Simulation summary

r2SCAN+rVV10 run on monoclinic Sn3O4 in P2_1/c finished: lattice constant a = 8.144 Å, lattice constant b = 4.843 Å, lattice constant c = 5.751 Å